Formula; Space group; Case; Method; Remark; Substitution energy [eV]
rhombohedral SnSb2Te4; R-3m, #166; substitutional Cd on the Sb site, site fraction 1/8; DFT-LDA; doubtful: it includes the strain energy of another functional's geometry; -0.19
CdZn2Se3; Cc; I substituting for Se (site 3 of 3), 1 in 18; r2SCAN meta-GGA; doubtful; 1.91
rhombohedral Sn3GeSi2N8; R3m, #160; substitutional C on the N site (next to 2 Si and 2 Sn), site fraction 1/16; HSE06 hybrid DFT; -; 3.27
rutile iridium oxide; -; substitutional vanadium on the Ir site, site fraction 1/8; r2SCAN meta-GGA; doubtful; -5.01
cubic RhPtNiGa; F-43m, #216; substitutional Mn on the Pt site, site fraction 1/8; r2SCAN meta-GGA; -; -0.36
tetragonal UFeC2; P4/nmm, #129; substitutional Zr on the U site, site fraction 1/8; r2SCAN meta-GGA; -; -0.75
hexagonal YCu4Ga6; P-6m2, #187; substitutional Cd on the Ga site (12-fold site), site fraction 1/18; HSE06 hybrid DFT; -; 0.22
monoclinic Cs4HCl2Br; P2/m, #10; substitutional Rb on the Cs site (next to 2 Br, 3 Cl and 1 H), site fraction 1/16; r2SCAN meta-GGA; -; 0.05
β-K2SO4-type barium orthosilicate; -; substitutional Mg on the Ba site (20-fold site), site fraction 1/8; HSE06 hybrid DFT; doubtful: it includes the strain energy of another functional's geometry; 2.09
La5Y3S8; R-3m; Sr substituting for La (site 1 of 3), 1 in 10; r2SCAN+D3(BJ)-ATM; -; 0.18
ThIrAl; P31m; Fe substituting for Ir (next to 3 Al and 6 Th), 1 in 9; r2SCAN meta-GGA; -; 2.82
lanthanum dibromide; -; substitutional Se on the Br site in a sheet, site fraction 1/24; SCAN+rVV10; doubtful: it includes the strain energy of another functional's geometry; 0.06
cubic Sc2Pd; Fd-3m, #227; substitutional Mg on the Sc site (14-fold site), site fraction 1/16; DFT (PBEsol); -; 0.33
cubic niobium monoxide; Pm-3m, #221; substitutional Gd on the Nb site, site fraction 1/12; r2SCAN meta-GGA; doubtful; -0.17
hexagonal gallium(III) sulfide; -; substitutional Rh on the Ga site (site 2 of 2), site fraction 1/12; r2SCAN+SOC; -; 1.93
tetragonal TaW2; I4/mmm, #139; substitutional Ti on the W site, site fraction 1/18; HSE06 hybrid DFT; -; 0.61
trigonal Pb2GeBr6; P-31m, #162; substitutional Sb on the Pb site, site fraction 1/6; rVV10; doubtful: the cell's symmetry or starting geometry may have kept it from a lower structure; 2.25
monoclinic TaW3S4Se4; Pm, #6; substitutional Bi on the W site (site 3 of 3), site fraction 1/6; r2SCAN+rVV10; -; 5.20
Cr3Si-type Nb3Rh; -; substitutional Mo on the Rh site, site fraction 1/8; HSE06 hybrid DFT; doubtful; 1.44
cubic PdBiS; P2_13, #198; substitutional Cl on the S site, site fraction 1/8; DFT (PBEsol); -; 0.01
tetragonal ZrPd6Bi; P4/mmm, #123; substitutional Pb on the Bi site, site fraction 1/4; vdW-DF-cx; doubtful: it includes the strain energy of another functional's geometry; -0.36
tetragonal ScAg2GaS4; I-4, #82; substitutional Pb on the Ga site, site fraction 1/5; MACE-MPA-0 (machine-learned potential); -; 1.35
SrAl4O7; C2/c; Hf substituting for Sr, 1 in 4; TM; doubtful: it includes the strain energy of another functional's geometry; 5.02
L12 Ni3Ge; -; substitutional Be on the Ni site, site fraction 1/24; MACE-MPA-0 (machine-learned potential); -; -0.01
monoclinic Cd5HgO6; C2/m, #12; substitutional Zn on the Cd site (site 2 of 3), site fraction 1/15; PET-MAD-S 1.6 (machine-learned potential); -; -0.11
rock-salt InSe; Fm-3m; Na substituting for In, 1 in 16; HSE06 hybrid DFT; doubtful: it includes the strain energy of another functional's geometry; -1.64
monoclinic HfGe3Si2N8; C2/m, #12; substitutional As on the N site (next to 1 Ge, 1 Hf and 2 Si), site fraction 1/16; DFT (PBEsol); -; 3.53
pyrite-type zinc peroxide; -; substitutional Ga on the Zn site, site fraction 1/16; PET-OMat-S (machine-learned potential); -; -0.80
hexagonal LaYNi4Ga2; P-6m2, #187; substitutional Co on the Ni site (next to 3 Ga, 1 La, 3 Ni and 3 Y), site fraction 1/16; DFT (PBEsol); -; 0.52
Fr2YInI6; Fm-3m; Br substituting for I, 1 in 24; PET-MAD-S 1.6 (machine-learned potential); -; -0.58
trigonal ZrPdAs; P31m, #157; substitutional Hf on the Zr site, site fraction 1/9; r2SCAN-L; -; 0.43
hexagonal dihafnium sulfide; P6_3/mmc, #194; substitutional I on the S site, site fraction 1/8; DFT-LDA; doubtful: it includes the strain energy of another functional's geometry; 3.52